Calculated properties

Task: estimate the PBE+U result for V3DyB4O12 (space group R32).
Answer: volume 10.4 Å³ per atom

Q: What does rigid-ion Morse (force field) give for Zn3Mg4O7 (space group Cm) (remark: without LO-TO splitting)?
A: The highest zone-center phonon is 683 cm⁻¹.

Q: What does DFT (PBE) give for ZnBeSeTe (space group P3m1)?
A: The formation energy is -0.47 eV per atom.

Q: What does GW (G₀W₀@PBE) give for AlLiCs2H6 (space group Fm-3m)?
A: The calculated band gap is 4.10 eV.

Q: What does DFT (PBEsol) give for NbMn (space group Cmmm)?
A: The volume is 14.0 Å³ per atom.

Q: What does DFT (PBE) give for FePt3 (space group Pm-3m) (with the lattice vectors of Ni3Fe)?
A: The largest spin moment on one atom is 2.408 μB, the Poisson's ratio (Hill average) is 0.350, the longitudinal speed of sound in a polycrystal is 6.973 km/s, the transverse speed of sound in a polycrystal is 3.352 km/s and the elastic Debye temperature is 503.0 K.
When unstrained FePt3 (Cu3Au type, Pm-3m) is measured, the ordered moment is 3.3 μB (for Fe, 0 K, saturation moment).

Q: What does DFT (PBE) give for ordered Cd0.5Zn0.5O (space group R3m) ((11-20) plane strained biaxially by -0.5%)?
A: The volume is 14.5 Å³ per atom.

Task: estimate the GW (G₀W₀@PBE) result for orthorhombic iron diselenide.
Answer: calculated band gap 0.68 eV
As measured, it has a band gap of 1.0 eV (orthorhombic).

Task: estimate the DFT-LDA result for a freestanding sheet of cobaltous chloride (CoCl2).
Answer: lowest optical phonon at the zone centre (negative if imaginary) 161.1 cm⁻¹

Q: What does PBE+U give for Au5CoGd3 (space group R-3)?
A: The largest spin moment on one atom is 6.950 μB.

Task: estimate the DFT (PBE) result for Fe3Mn (space group P4/mmm) ((110) plane strained biaxially by +2%).
Answer: density of states within about 0.2 eV of the Fermi level 1.144 states/eV per atom, mean Fermi velocity 2.550 10⁵ m/s, spin polarisation near the Fermi level 49.82 %, largest spin moment on one atom 2.170 μB, energy relative to the unstrained cell 6.541 meV/atom and mean in-plane stress, positive in tension 4.772 GPa

Task: estimate the HSE06@PBE result for Au3Y3Sb4 (space group I-43d) ((001) plane strained biaxially by -2.4%).
Answer: calculated smallest direct gap 1.062 eV

Task: estimate the revPBE result for Ni2IrTiSi8 (space group Cmmm).
Answer: density of states within about 0.4 eV of the Fermi level 0.330 states/eV per atom

Task: estimate the r²SCAN+rVV10 result for ReNbS2Se2 (space group P-6m2).
Answer: magnetic moment 0.07 μB per atom

Q: What does HSE06@PBE give for SiSbAsO7 (space group P63) ((11-20) plane strained biaxially by +1.6%)?
A: The calculated band gap is 3.69 eV.

Q: What does PBE+D3 give for HgCuAgI4 (space group P222)?
A: The volume is 35.5 Å³ per atom.

Task: estimate the PBE+D3(BJ) result for a freestanding sheet of Sb6SSe2Te6 (remark: doubtful).
Answer: ionization energy 4.98 eV

Task: estimate the PBE+D3(BJ) result for ordered AsSbSe0.5Te2.5 (space group Pm) ((001) plane strained biaxially by +0.5%).
Answer: energy relative to the unstrained cell 0.325 meV/atom and mean in-plane stress, positive in tension 0.388 GPa

Task: estimate the DFT (PBE) result for ordered Sc0.8Al0.2N (space group I4/mmm) (pressure: 5 GPa) (remark: without LO-TO splitting).
Answer: highest zone-center phonon 759 cm⁻¹

Task: estimate the DFT-LDA result for Ru2RhAgAl4 (space group R-3m).
Answer: volume 13.4 Å³ per atom

Q: What does SevenNet-0 (machine-learned potential) give for FeRuSc2O6 (space group R3)?
A: The volume is 11.4 Å³ per atom.

Task: estimate the r²SCAN+D3(BJ)-ATM result for BaCaTi2O6 (space group P4/mmm).
Answer: electron effective mass 0.62 electron masses

Task: estimate the DFT (PBEsol) result for Au2AsCl (space group R3m).
Answer: density 9.087 g/cm³, mean distance to the nearest neighbour 2.411 Å, lattice constant a 3.682 Å, lattice constant c 23.54 Å and mean distance from the As site to its 4 nearest neighbours 2.456 Å

Task: estimate the DFT-LDA result for PbSiCSn (space group R3m).
Answer: density of states within about 0.2 eV of the Fermi level 0.352 states/eV per atom and mean Fermi velocity 8.205 10⁵ m/s